Calculated properties

formula, symmetry, system, functional, result, observed
Zn2Ga3AlO8, R-3m, +0.75% biaxial strain in the (0001) plane, PBEsol, computed band gap 2.74 eV, -
24R-SZn, R3m, -, LDA, computed E_g (direct) 1.950 eV, "SZn (β, F-43m): band gap 3.6 eV (0 K)"